Calculated properties

We ran PBEsol (partly with r2SCAN force constants) + T-matrix and Boltzmann transport on Ta substituting for Al (Ta_Al) in cubic AlP (neutral, 2 unpaired electrons, 1e20 defects/cm³, 300 K, relaxation-time approximation) (remark: the same calculation in r2SCAN missed its lab check; leaves out scattering by the defect's spin or reorientation) and found that its phonon frequency (below which 50% of the heat is carried) is 3.6 THz and its phonon mean free path (below which 50% of the heat is carried) is 65 nm.
We ran PBEsol (partly with r2SCAN force constants) + T-matrix and Boltzmann transport on La on Ga's site in zinc-blende GaP (space group F-43m) (neutral, 1e20 defects/cm³, 300 K, relaxation-time approximation) (remark: the same calculation in r2SCAN missed its lab check; from a small supercell, whose images affect the defect strongly; rough, as an atom is too loosely held to be harmonic) and found that its phonon frequency (below which 50% of the heat is carried) is 2.2 THz and its phonon mean free path (below which 50% of the heat is carried) is 110 nm.
When gallium vacancies in zinc-blende GaAs (charge -3, no free-carrier scattering, 1e20 defects/cm³, 300 K, relaxation-time approximation) is calculated with HSE06 (partly with r2SCAN force constants) + T-matrix and Boltzmann transport (remark: the same calculation in r2SCAN missed its lab check on dopants that give free carriers; the defect's scattering is probably a little low; the change in the bonds probably reaches beyond the atoms calculated; from a small supercell, whose images affect the defect strongly; a lower structure may have been missed; this charge state may not be the stable one), the phonon frequency (below which 50% of the heat is carried) is 1.2 THz and the phonon mean free path (below which 50% of the heat is carried) is 270 nm.
When a Mn interstitial (Mn_i) in wurtzite AlN (space group P6_3mc) (charge +1, no free-carrier scattering, 1e20 defects/cm³, 300 K, relaxation-time approximation) is calculated with PBEsol (partly with r2SCAN force constants) + T-matrix and Boltzmann transport (remark: the same calculation in r2SCAN missed its lab check on dopants that give free carriers; the defect's scattering is probably a little low), the phonon frequency (below which 50% of the heat is carried) is 3.8 THz and the phonon mean free path (below which 50% of the heat is carried) is 300 nm.